Simulation summary

| Compound | System | Method | Remark | Result |
|---|---|---|---|---|
| reaction chain-C6* → CCCC* + C2* on Si-terminated PtSi(011) (axes b < a < c) | chain-C6: a chain of bare carbon atoms | r2SCAN+rVV10//rev-vdW-DF2 | not checked against measurements | reaction energy (each species adsorbed separately) 0.77 eV |
| W(110) surface reaction step N(CH3)2(s) + NH3(s) → HN(CH3)2(s) + NH2(s), with (s) denoting an adsorbed surface species | - | RPBE//rev-vdW-DF2 | not checked against measurements | reaction energy (each species adsorbed separately) -0.23 eV |
| reaction Ru(C6H6)(tmm)* + O* → Ru(tmm)* + cyclo[CH(O)CHCHCHCHCH]* on Ru(0001) | tmm: trimethylenemethane | rev-vdW-DF2 | this method puts whole depositions too far uphill | reaction energy (each species adsorbed separately) -1.50 eV |
| surface reaction Ir(CH2CHCH2)2(ads) + O(ads) → Ir(CH2CHCH2)(CH2CCH2)(ads) + OH(ads) on Ir(111) | - | r2SCAN+rVV10//rev-vdW-DF2 | this method puts whole depositions too far uphill | reaction energy (each species adsorbed separately) -0.06 eV |
| Ge(111):H | reaction SiH3(g) + H* → SiH4(g) (abstraction by a radical) at a surface Ge atom, periodic surface cell, 1.25 nm² | r2SCAN+rVV10 | not checked against measurements; its electronic state is in doubt | reaction energy (from the separated reactants to the adsorbed products, before desorption) -0.98 eV; desorption energy of the gaseous product 0.15 eV |
| (111) surface of gold carrying 7.7 F per nm² on the terrace | etch step *AuF2 + *F → AuF3(g) (the Au is an adatom, and takes F from the terrace), 1.16 nm^2 surface supercell | rev-vdW-DF2//r2SCAN+rVV10 | not checked against measurements | reaction energy (to the separated products) 1.77 eV; reaction energy (to the adsorbed products, before desorption) 0.29 eV; desorption energy of the gaseous product 1.49 eV; reaction energy (to the adsorbed product in its lowest form found) 0.06 eV; desorption energy of the gaseous product (from its lowest adsorbed form found) 1.71 eV |
| clean (110) facet of Mo | reaction Mo(CO)6 → Mo(CO)5* + CO* at a full inhibitor layer of methanethiol (bound by MeSH → CH3S* + ½ H2; 7.8 per nm²), less one molecule per cell,, simulation cell cross-section 1.54 nm² | r2SCAN+rVV10 | not checked against measurements; other bonds change too; the inhibitors move aside, over an unknown barrier | reaction energy (from the separated reactants to the adsorbed products) -0.49 eV |
| fluorinated wurtzite ZnO(10-10) with 11.9 F/nm² | ligand transfer F* + Al(C2H5)3 → C2H5* + AlF(C2H5)2, which hands C2H5 to a top Zn atom (originally bonded to 4 F and 1 O), 1.34 nm^2 surface supercell | rev-vdW-DF2//r2SCAN+rVV10 | not checked against measurements; the surface is metastable, as it has a lower form | reaction energy (from the separated reactants to the separated products) -0.64 eV |
| amorphous SiO2 functionalized with Si-CH3 at 4.1 groups per nm² | etch step (*O)3Si(CH3) + HCl(g) → (*O)3SiCl + CH4(g) (HCl replacing CH3), Si site with initial Si-O bond lengths of 1.61, 1.64 and 1.66 Å and Si-C of 1.84 Å, cleavage of the 1.84 Å bond, 1.45 nm² surface cell | r2SCAN+rVV10 | not checked against measurements; may include the release of crowding strain; one patch of a glass that a learned potential made; one site of one small amorphous model | reaction energy (from the separated reactants to the separated products) -1.02 eV; reaction energy (from the separated reactants to the adsorbed products, before desorption) -1.22 eV; desorption energy of the gaseous product 0.20 eV |
| bond-breaking step that turns adsorbed CH3N(CH)CH3 into adsorbed CH3N(C)CH3 plus hydrogen adatom on Al/Ni-terminated NiAl(110) | - | r2SCAN+rVV10//rev-vdW-DF2 | not checked against measurements | reaction energy (each species adsorbed separately) -0.13 eV |
| CH2C(CH)CH2* → CH2C(C)CH2* + H* on the Si-terminated tetragonal MoSi2(112) surface | - | rev-vdW-DF2 | not checked against measurements | reaction energy (each species adsorbed separately) -0.06 eV |
| amorphous Al2O3 with 7.2 OH per nm² | reaction [CHO2]* + MoCl5 → Cl* + [CHO2]MoCl4* at a full inhibitor layer of HCOOH (bound by HCOOH + OH* → CHO2* + H2O; 4.5 per nm²), less one molecule per cell,, 1.11 nm² cell | rev-vdW-DF2//r2SCAN+rVV10 | not checked against measurements; one patch of a glass that a learned potential made; other bonds change too; the slab has a lower form | reaction energy (from the separated reactants to the adsorbed products) -0.23 eV |
| Si(100)-(2×1), with one H on each dimer atom | etch step (*Si)2(*SiH)GeH + F2(g) → (*Si)(*SiH)GeHF + *SiF (F2 breaking the Ge-Si back bond; Ge in place of the reacting Si atom), 1.18 nm² cell | r2SCAN+rVV10 | not checked against measurements | reaction energy (from the separated reactants to the product) -6.07 eV |
| reaction Ti(N(CH3)2)(Cp)* → Ti(N(CH3)2)* + (Cp)* on Si-terminated C54-TiSi2(111) | - | RPBE//rev-vdW-DF2 | this method puts whole depositions too far uphill; the surface itself rearranges | reaction energy (each species adsorbed separately) 0.57 eV |
| surface reaction RhF6(ads) + H(ads) → RhF5(ads) + HF(ads) on Rh(111) | - | RPBE//rev-vdW-DF2 | this method puts whole depositions too far uphill | reaction energy (each species adsorbed separately) -0.80 eV |
| CCCC(ads) → 2 C2(ads) on CoAl(110) with Al/Co termination | - | optB88-vdW//rev-vdW-DF2 | not checked against measurements; the program warned about an electronic state | reaction energy (each species adsorbed separately) 0.23 eV |
| dissociation of surface-bound cyclo[C(CH2CH3)CH2CH2CH2CH] into cyclo[C(CH2CH3)CH2CH2CHCH]* and H* on RuAl(100) terminated by Al | - | RPBE//rev-vdW-DF2 | not checked against measurements | reaction energy (each species adsorbed separately) 0.08 eV |
| amorphous Si3N4 with 4.3×10¹⁴ cm⁻² NH2 and 4.3×10¹⁴ cm⁻² NH | reaction [C2H2N3]* + MoCl5 → Cl* + [C2H2N3]MoCl4 at a full inhibitor layer of 1,2,4-triazole (bound by triazole + NH2* → C2H2N3* + NH3; 3.4 per nm²), simulation cell cross-section 1.16 nm² | HSE06-D3(BJ)//r2SCAN+rVV10 | not checked against measurements; its edge-sharing tetrahedra may be unusually reactive; one patch of a glass that a learned potential made; the slab has a lower form | reaction energy (from the separated reactants to the adsorbed products) -0.71 eV; reaction energy (from the separated reactants to the separated products) 0.23 eV |
| the reaction AlBrI2* → AlBrI* + I* on Al-terminated γ-TiAl(110) | - | optB88-vdW//rev-vdW-DF2 | this method puts whole depositions too far uphill | reaction energy (each species adsorbed separately) -0.04 eV |
| model native oxide of Mo: a-MoO3, 4.1 OH nm⁻² | reaction O-H* + Ru(tmm)(CO)3 → O-Ru(CO)3(tmm·H)* (Ru(tmm)(CO)3 = tricarbonyl(trimethylenemethane)ruthenium) at a full inhibitor layer of (dimethylamino)trimethylsilane (bound by SiMe3(NMe2) + H* → SiC3H9* + C2H7N; 2.7 per nm²), less one molecule per cell,, simulation cell cross-section 1.46 nm² | optB88-vdW//r2SCAN+rVV10 | not checked against measurements; one patch of a glass that a learned potential made | reaction energy (from the separated reactants to the adsorbed products) -1.24 eV |
| the reaction (Cp)* → CHCHCHCHCH* on Si-terminated MnP-type RhSi(011) (axes b < a < c) | - | RPBE//rev-vdW-DF2 | not checked against measurements | reaction energy (each species adsorbed separately) 0.79 eV |
| amorphous SiO_x (x = 1.5) in a supercell of composition Si44O66 | reaction Si-Si + H2O → Si-OH + H-Si of one molecule with one Si-Si bond, at one 2.42 Å bond picked for a low transition state and for a low product, with the attacked Si bonded to 2 O and 2 Si, and the leaving Si to 2 O and 2 Si at angles of 102°, 111° and 117° to the bond | rev-vdW-DF2 on r2SCAN+rVV10 geometries | the same calculation in r2SCAN+rVV10 missed its lab check on reaction energies; the glass is a bond-switching model | reaction energy (from the free gas and the empty glass, negative if favourable) -1.26 eV |